Calculated properties

substitutional N on the O site in amorphous Ga-Zn-O (Ga:Zn = 5:1) (mean for 4 sites with 2 gallium and 1 zinc next to the oxygen being replaced) was studied in HSE06 (remark: a learned potential made the glass; not checked against measurements, and a related check on crystals missed; a single hole may be bound too weakly), where its donor ionization energy (+1/0) equals 1.63 eV, its E_c − ε(0/−1) equals 1.54 eV, its ε(+1/0) − E_v equals 1.84 eV and its acceptor ionization energy (0/−1) equals 1.93 eV.
Within transition-state theory on RPBE//r2SCAN+rVV10, the etch step (*Si)SiF3 + Cl(g) → *Si• + SiClF3(g) (Cl• breaking the last Si-Si back bond; once the site has reacted with 2 F2) on Si(110) with one F bonded to every outermost Si atom (lateral cell area of 1.25 nm²) (remark: r2SCAN+rVV10 missed its lab check on barriers; a barrierless path may exist; semilocal DFT tends to lower or remove radicals' barriers; without the halogen atom's spin-orbit coupling) is found to have a log10 of the reaction rate per free site (s⁻¹) from the gas at 1 Torr and 25 °C of -0.9, a log10 of the reaction rate per free site (s⁻¹) from the gas at 1 Torr and 250 °C of 1.4 and a log10 of the reaction rate per free site (s⁻¹) from the gas at 1 Torr and 600 °C of 2.7.
clean 4H-SiC(11-20) after uptake of 7.5 HF/nm² (lateral cell area of 1.07 nm²) was studied in HSE06//r2SCAN+rVV10 (remark: r2SCAN+rVV10 missed its lab check on level shifts), where its shift of the vacuum level from the unmodified surface, relative to the potential deep in the slab equals 0.52 eV.
substitutional gallium on an zirconium site in a-Zr41Si11N48 (average over sites) was studied in r2SCAN (remark: not checked against measurements; a learned potential made the glass; some hops differ from the host atom's; sites were chosen for an easy hop of the host's atom), where its binding energy to a neighboring Zr vacancy (positive = attractive) equals -0.12 eV and its activation energy of the vacancy hop relative to that of Zr itself (difference in barriers minus vacancy binding) equals -0.92 eV.
Within LDA on r2SCAN+rVV10 geometries, a free-standing (110) film of 6 cation layers cut from rutile (P42/mnm) TiO2 (2×1 cell, bare, doped with 1 Ca for Ti and 1 O vacancy per 38 Å² cell, dopants in the second cation layer) (remark: not checked against measurements; includes a move of the O vacancy to the surface) is found to have a solution energy (taking up rock-salt CaO and giving off rutile TiO2) of 1.546 eV per Ca and a vacuum-level offset of the doped film minus that of the undoped film (dopant-side face relative to the opposite face) of -0.24 eV.
Brittle cleavage along a (111) sheet of Al solutes occupying Ir lattice sites in Ir (Fm-3m) (Al coverage 3.91 atoms nm⁻² or 1 per 4 primitive 1×1 cells, no net cell charge, cleavage through a 2.22 Å interlayer gap) was studied in PBEsol on rescaled r2SCAN geometries (remark: not checked against measurements), where its ideal work of separation to form two relaxed surfaces equals 5.24 J m⁻².
Within HSE06, an undercoordinated C site (three Si neighbors, one dangling bond) to which S has been added near the boundary between SiO2 and the polar planes of 4H-SiC (1.0 Å inside 4H-SiC from interface 2, SiO2/4H-SiC on the (000-1) C face) (remark: one site in one model; shallow levels aren't counted; a lower structure may be missing) is found to have an equilibrium defect charge at E_F − E_V = 0, referenced to the 4H-SiC valence band of 1 e and a q at E_F = E_CBM (4H-SiC) of -1 e.
Within rev-vdW-DF2 on r2SCAN+rVV10 geometries, one Re adatom on free-standing monolayer h-BN with a Stone-Wales defect (remark: the same calculation in r2SCAN+rVV10 missed its lab check) is found to have a saddle-point energy for passing through, measured from the free-atom limit of -0.04 eV and an energy at the top of the pass-through path measured from the adatom state on the pristine monolayer of 0.15 eV.
Within r2SCAN+rVV10 on rescaled r2SCAN geometries, the Cl interstitial in WC (P-6m2) (Cl pushes one C aside and takes its lattice position, HCl/H2 atmosphere at 1 bar of each gas, barring compound formation) (remark: not checked against measurements; the small cell strains the interstitial, raising its energy) is found to have a base-10 logarithm of the solid solubility of chlorine at 100 °C in atoms per matrix atom of -132.0, a base-10 logarithm of the solid solubility of chlorine at 400 °C in atoms per matrix atom of -75.4 and a base-10 logarithm of the solid solubility of chlorine at 800 °C in atoms per matrix atom of -49.1.
the O interstitial near the interfaces of a Hf0.5Zr0.5O2/SiO2/Si(001) gate stack (1.5 Å into the amorphous SiO2 from interface 2, the first interface of SiO2 with Hf0.5Zr0.5O2, bonded to 1 O + 1 Si at charge 0, bonded to 2 Si at charge -2, Fermi level at the VBM of Si, against O2 molecules) was studied in HSE06 (remark: one site in one model; the defect moves or rebonds away from this site; its depth differs with its charge; not checked against measurements), where its formation energy of the defect with charge q = -1 equals 1.25 eV.
Within r2SCAN+rVV10 with HSE06 band edges, Ga on Ge's site in Ge4SeS3 (P-1) (an ordered alloy, on the 2i site with 3 S neighbours at a mean 2.44 Å) (remark: this method missed its lab check) is found to have a most positive stable charge of 1 e and a lower end of the stable charge-state range of -1 e.
diffusion of the Al self-interstitial along the coincidence interface of NiAl(110) with Ta-terminated WC-type TaN(0001) (coincidence-site match of 13:20 surface cells, θ = 16.1°, TaN strain 1.5%, -0.6%) was studied in RPBE (remark: the same calculation in r2SCAN missed its lab check; an idealized interface; the defect's lowest form includes an antisite, and might come apart), where its defect segregation energy, E_seg, from the NiAl bulk to the boundary (negative for attraction) equals -3.33 eV.
4-atom Nb cluster on the clean buckled-dimer Ge(100)-p(2×2) surface (most stable configuration found, no reaction with the surface) was studied in rev-vdW-DF2 (remark: the same calculation in r2SCAN+rVV10 missed its lab check; an atom lies within the surface; rests on an intact structure that is metastable against reacting with the surface; the flat form isn't level), where its energy cost of dividing into two surface-bound clusters with 2 and 2 atoms equals 2.27 eV.
Ni adatom at a close-packed Au(100) step was studied in transition-state theory on PBEsol with r2SCAN+rVV10's prefactor (remark: the same calculation in r2SCAN+rVV10 missed its lab check on barriers), where its ledge-diffusion hop rate per path along the step bottom at 25 °C equals 5.0 s⁻¹, its ledge-diffusion hop rate per path along the step bottom at 100 °C equals 1300 s⁻¹, its ledge-diffusion hop rate per path along the step bottom at 250 °C equals 740000 s⁻¹ and its ledge-diffusion hop rate per path along the step bottom at 400 °C equals 2.5e+07 s⁻¹.
An O atom (bonded to 3 In and 1 Ga; 3.54 Å from the defect) at interstitial H (charge +1; as a hydroxyl; nearest metals In at 2.3 Å, In at 2.6 Å, In at 2.7 Å, In at 2.7 Å and Ga at 3.0 Å) in a-In-Ga-O (cation ratio In:Ga = 2:1) was studied in LAK on r2SCAN geometries (remark: such values missed their lab check; a learned potential made the glass), where its C_Q(¹⁷O) equals 2.49 MHz.
An ordered monolayer of the phosphonic acid C11H25O3P (R-PO(OH)2 → RPO3H* + ½ H2, R = undecyl) on bare NiAl(110) (3.46 molecules per nm², 2 per cell) was studied in r2SCAN+rVV10 on rev-vdW-DF2 geometries (remark: not checked against measurements), where its energy change per molecule on reaction of the gas with the uncoated surface (negative if energy is released) equals -3.11 eV and its work function of the bare surface equals 4.87 eV.
Ru(Me-amd)2(CO)2 adsorbed on Ru(10-15) precovered with 5.9 Si per nm² (1.69 nm² cell, Me-amd: N,N'-dimethylacetamidinate) was studied in r2SCAN+rVV10//rev-vdW-DF2 (remark: the same calculation in rev-vdW-DF2 missed its lab check on clean surfaces; an adsorbed state may be short-lived), where its adsorption energy ΔE_ads (exothermic negative) equals -3.15 eV.
Ge_Ti in TiSi2(131) (C54 phase, Si/Ti termination, site depth 2.8 Å) (lattice constants ordered a < b < c, germanium displaced from the site upon relaxation) was studied in r2SCAN+rVV10 on rescaled rev-vdW-DF2 geometries (remark: the same calculation in rev-vdW-DF2 missed its lab check on pure metals; metastable, as a structure with a displaced host atom lies lower), where its reaction energy ΔE for host + Ge(s) → Ge-substituted host + Ti(s) equals 4.29 eV and its energy of segregation from the corresponding site 4.6 Å deep to this site (negative if favorable) equals -0.07 eV.
the gas-phase ion-pair formation e⁻ + Se(SMe)2 → Se(SMe)⁻ + SMe⁺ (rearranged) + e⁻ was studied in CCSD(T)//ωB97X-D3(BJ) (remark: not checked against measurements), where its thermochemical threshold at 0 K equals 8.12 eV.
Within r2SCAN ΔSCF on r2SCAN+rVV10 geometries, a C atom (bonded to H and 2 C; one of 5 alike) of intact adsorbed benzaldehyde on OH-terminated m-ZrO2(-111) (4.5 bridging OH nm⁻²) (adsorption density 0.75 nm⁻²) (remark: its lab check passed, but had no case like this; a bond of the surface opens) is found to have a C 1s BE (vs. E_vac of the adsorbate-free surface, one-point calibration to experiment) of 289.53 eV.
Within one-shot HSE06 on r2SCAN+rVV10 orbitals and geometries, a free-standing (011) slab of polar orthorhombic (Pca21) Hf0.5Zr0.5O2 with 8 cation layers (1×2 slab, polar along c, layer-by-layer Hf/Zr ordering, each 75 Å² cell carrying 3 added OH⁻ on its positive face and as many H⁺ on its negative face) (remark: this method missed its lab check; it may have no barrier to the lower form; sensitive to the arrangement of H; only metastable; the k-mesh can miss a band edge) is found to have an IP (bulk VBM, P⁺ surface) of 7.29 eV and an ionisation energy from the bulk band edge (polarisation's negative face) of 7.47 eV.
An ordered monolayer of the thiol C4H10S (R-SH → RS* + ½ H2, R = butyl) on pristine TiC(100) (Γ = 4.29 molecules nm⁻², 2/cell) was studied in rev-vdW-DF2 (remark: this kind of calculation missed its lab check; such tilts were far too large), where its average cant angle of the tails, measured from the surface normal equals 27.5 °.
rock salt ZnO with Na on 4.17% of the cation sites and compensating vacancies on 2.08% of the O sites (stress-free, one quasi-random Zn46Na2O47 cell) was studied in LDA (remark: the same calculation in r2SCAN+rVV10 missed its lab check), where its relative energy with respect to the wurtzite phase equals 165.6 meV per formula unit.
Br on O's site in beta-Ga2O3 (C2/m) (charge +2, spin 1/2, on the O site with 3 Ga at a mean 1.91 Å, about C1 symmetry, nucleus: Br with 3 Ga at 2.48 to 2.64 Å and 2 O at 2.51 to 2.81 Å, part of the defect, 2.51 Å from the atom with the most spin) was studied in HSE06 (remark: this charge is never the stable one), where its e²qQ/h of ⁷⁹Br equals 192 MHz, its electric field gradient asymmetry parameter equals 0.57, its net spin within the atom's Voronoi cell equals 0.249 electrons, its N_s↑ − N_s↓ in the atom's PAW sphere equals 0.011 electrons, its local p-channel spin population (PAW-sphere projection) equals 0.195 electrons and its atomic d spin population ρ_d (PAW sphere) equals 0.002 electrons.
Te on As's site at the Ga core of the perfect 60° dislocation in GaAs (F-43m) (Burgers vector 1/2⟨110⟩, line along ⟨110⟩, glide plane (111), core structure: glide set, with a 5/7 ring and a single period, one defect per 16.0 Å of line) was studied in HSE06 on r2SCAN geometries (remark: not checked against measurements), where its lowest-formation-energy charge state in the dislocation core, E_F at midgap equals 1 e and its lowest-formation-energy charge state in the bulk crystal, E_F at midgap equals 1 e.
La on Zr's site in ZrSiO4 (I41/amd) (charge +1, spin 1, about C1 symmetry, nucleus: O with 1 Si at 1.65 Å and 1 Zr at 2.11 Å, with the most spin) was studied in HSE06 (remark: the defect's images may have set the spin's place), where its smallest-magnitude principal value of the ¹⁷O hyperfine tensor equals 15.8 MHz, its ¹⁷O A-tensor eigenvalue of intermediate magnitude equals 16.3 MHz, its ¹⁷O HFC principal value A_ii (greatest in magnitude) equals -119 MHz and its core correction A_1c to the ¹⁷O Fermi-contact hyperfine coupling equals 38.1 MHz.
Within PBEsol, diffusion of the pair of substitutional B and a vacancy on Si sites along the coincidence interface of tetragonal MoSi2(110) with Ti-terminated TiN(111) (matched at 4:9 surface cells, rotated by 0.1°, TiN strained by 0.9% and 0.6%) (remark: the same calculation in r2SCAN missed its lab check; an idealized interface) is found to have a barrier height for diffusive migration along [-111] of 2.35 eV, a migration energy barrier for the in-plane direction perpendicular to [-111] of 2.35 eV, a lowest-direction migration energy relative to bulk of 1.73 eV and a migration barrier in the easiest direction minus the bulk's, plus the segregation energy of 0.18 eV.
An In atom (with a share of the trapped electrons; neighbours O at 2.23, 2.34, 2.36 and 2.60 Å; nearest metal In at 3.09 Å; 1.5 Å from the defect) at an O vacancy with one H 4.4 Å away (charge -1; as H on metal; the missing O was bonded to 3 In; the metals nearest to the vacant site are In at 1.5 Å, In at 2.2 Å, Ga at 2.5 Å, In at 2.7 Å and In at 3.5 Å) in amorphous indium gallium zinc oxide with an atomic ratio of In:Ga:Zn = 3:1:2 was studied in LAK ΔSCF on r2SCAN geometries (remark: not checked against measurements; a learned potential made the glass; it may ionize in a larger cell; metals trap two of the electrons, and in HSE06 such forms are almost never as stable as charge +1; includes a lasting rearrangement of the glass; without the cell's charged background, about 0.2 eV higher per unit of positive charge), where its In 3d core-level shift (CLS) from the mean In binding energy in the pristine film equals -0.26 eV.
A Zn atom (bonded to 4 O; 2.76 Å from the defect) at an O vacancy (charge +2; the missing O was bonded to 2 In and 2 Zn; nearest metals In at 2.1 Å, Zn at 2.2 Å, In at 2.6 Å, Zn at 2.8 Å and In at 3.4 Å) in amorphous In-Ga-Zn oxide (In:Ga:Zn = 5:1:3) was studied in HSE06 on r2SCAN geometries (remark: such values missed their lab check; a learned potential made the glass; the sign means little, as η is near 1), where its ⁶⁷Zn quadrupolar coupling constant C_Q equals 17.8 MHz.
the reaction MoCp(CO)2(NO)* + O* → Mo(CO)2(NO)* + cyclo[CH(O)CHCHCHCH]* on Mo(321) precovered with 10.8 O per nm² (simulation cell of 1.67 nm² in the surface plane) was studied in harmonic transition-state theory on RPBE//rev-vdW-DF2 (remark: the surface itself rearranges; the layer rearranges into a higher form than its reference, and a lower one may exist; only an estimate, as no saddle converged; may be too fast, as any rise to the separated fragments isn't counted), where its log10 of the site-normalized forward rate constant in s⁻¹ at unit coverages, 200 °C equals -40.9, its log10 of the site-normalized forward rate constant in s⁻¹ at unit coverages, 300 °C equals -31.3 and its log10 of the site-normalized forward rate constant in s⁻¹ at unit coverages, 400 °C equals -24.6.
Ta_Hf-doped HfS2 (P-3m1) at 11.1% site fraction, 1.7×10²¹ Ta/cm³ (layered crystal in bulk form, neutral dopant superlattice, r2SCAN+rVV10 cell parameters of the undoped host, SOC excluded) was studied in LAK on r2SCAN+rVV10 geometries (remark: the same calculation in HSE06 missed its lab check), where its m*_e,opt of the undoped host in the RBA at matched carrier density equals 0.752 m₀ and its bare plasma energy for the same number of electrons in the rigid bands of the undoped host equals 1.74 eV.
the reaction CH3C(N)NC* → CH2C(N)NC* + H* on Al/Ru-terminated RuAl(110) was studied in harmonic transition-state theory on rev-vdW-DF2 (remark: this method missed its lab check on barriers), where its 200 °C forward rate constant, log10(k/s⁻¹) equals 2.7, its 300 °C forward rate constant, log10(k/s⁻¹) equals 4.4, its 400 °C forward rate constant, log10(k/s⁻¹) equals 5.5 and its log10 of the reverse reaction rate per site in s⁻¹ at unit coverages and 300 °C equals 5.8.